PET-OMAD-S (machine-learned potential) run on VRuAg2 (P4/nmm), (100) surface, 8.8 Å film finished: surface energy = 1.93 J/m²
rVV10 run on monoclinic BiTe2 (No. 12), neutral point defect Bi_{Te} (site 4 of 4), supercell size: 36 atoms finished: calculated gap between filled and empty levels = 0.000 eV
PET-OMAD-S (machine-learned potential) run on monoclinic Ca4IrCu (No. 15) (remark: without LO-TO splitting) finished: top optical phonon = 239 cm⁻¹
HSE06 run on trigonal RbKSn2Bi2 (No. 156) finished: calculated gap between filled and empty levels = 0.153 eV
mTASK run on TaN (P-62m), Ca substituting for Ta (3-fold site), 1 in 18 finished: density of states within about 0.4 eV of the Fermi level = 0.145 states/eV per atom
r2SCAN+D3(BJ) run on rhombohedral Hf3S5Te (No. 146) finished: calculated band gap = 1.06 eV
HSE12s run on hexagonal Ti3Nb3Ge2Si(10-10) (No. 189), 5.9 Å thick layer (remark: doubtful: it includes the strain energy of another functional's geometry) finished: surface energy = 2.56 J/m²
N12-SX run on PtSiS, (100)-oriented film, t ≈ 9 Å, outermost S atoms replaced with O finished: ionization potential = 5.43 eV
revTPSS run on trigonal Au4In3Sn3 (No. 156) (remark: doubtful: it includes the strain energy of another functional's geometry) finished: energy of formation = -0.17 eV per atom
BEEF-vdW run on monoclinic V9Zn2Si16 (No. 5), intermediate defect pair finished: density of states within about 0.4 eV of the Fermi level = 0.445 states/eV per atom
PBEsol run on Ni3Si4 (C2/m), (001) surface, 9.0 Å film finished: surface energy = 1.77 J/m²
r2SCAN run on W5Mo3 (R32) finished: volume = 16.0 Å³ per atom
PBEsol run on orthorhombic Ti3TaGe2Si6 (No. 21) finished: density of states within about 0.4 eV of the Fermi level = 0.284 states/eV per atom
PBEsol run on orthorhombic SiS2(010) (No. 33), 11.6 Å thick layer finished: surface energy = 0.67 J/m²
r2SCAN run on monoclinic CaRuPb2O6 (No. 14), neutral point defect V_{O} (site 1 of 3), supercell size: 40 atoms finished: density of states within about 0.4 eV of the Fermi level = 0.183 states/eV per atom, spin polarisation near the Fermi level = 74.88 %, net spin moment of the cell = 10 μB, largest spin moment on one atom = 1.809 μB
PET-OMat-S (machine-learned potential) run on FeRh4Si2 (R-3m), (0001) surface, 13.3 Å film finished: surface energy = 1.70 J/m²